| Compound | Space group | System | Theory | Remark | Result |
|---|---|---|---|---|---|
| In2SeS | P-6m2, #187 | neutral native selenium interstitial, under +0.8% of biaxial strain in the (0001) plane, 32-atom cell, from the pure elements | DFT (LDA) | doubtful: it includes the strain energy of another functional's geometry | formation enthalpy 1.34 eV |
| Ta2NbN3 | P-6 | - | DFT (PBE) | - | a 5.234 Å; cell length c 2.921 Å |